Compound, Case, Method, Remark, ¹⁷O NMR quadrupolar coupling parameter C_Q [MHz]
a-In–Ga–Zn–O with cation ratio In:Ga:Zn = 2:1:2, "O atom (bonded to 1 In and 3 Zn; 3.57 Å from the defect) at interstitial H (charge -1; as H on metal; nearest metals Zn at 1.8 Å, In at 1.8 Å, Zn at 3.0 Å, Ga at 3.0 Å and In at 3.0 Å)", LAK on r2SCAN geometries, such values missed their lab check; a learned potential made the glass; usually not the lowest form at this charge; includes a lasting rearrangement of the glass, -1.99
amorphous In-Zn oxide (In:Zn = 1:3), "O atom (bonded to 4 Zn; 3.44 Å from the defect) at interstitial H (charge +1; as a hydroxyl; nearest metals Zn at 2.2 Å, Zn at 2.3 Å, In at 2.7 Å, In at 2.8 Å and Zn at 2.9 Å)", HSE06 on r2SCAN geometries, such values missed their lab check; a learned potential made the glass, 1.96